Calculated properties

Task: estimate the DFT-PBE result for V5Pd in P6322.
Answer: calculated bandgap energy 0.0 eV

Task: estimate the DFT-PBE result for W2TaLiB6 in P-1, #2.
Answer: calculated bandgap energy 0.0 eV